| crystal | symmetry | case | experiment | theory | calculated bandgap [eV] |
|---|---|---|---|---|---|
| AgCd2GaSe4 | I-42m | (100) surface, 9.0 Å film | bulk AgCd2GaSe4 (phase not stated): band gap 1.7 eV (293 K, approximate value) | HSE06 | 1.8 |